DFT results

According to r2SCAN meta-GGA, tetragonal Y₄NiIn₃ (space group P4/mmm) has a resistivity times mean free path along worst axis of 26.6 ×10⁻¹⁶ Ω m².